MgPbC2N4 in C2/m, neutral Mg vacancy, 32-atom cell, from the pure elements | DFT-PBE | ΔEf: 5.3 eV